Calculated properties

* Mn2CrCo6Ge3 [C2/m]: DFT-r2SCAN (remark: doubtful: it includes the strain energy of another functional's geometry) excess enthalpy over a mechanical mixture of P4/mmm MnCo2Ge and P4/mmm CrCo2Ge 2.219 meV atom⁻¹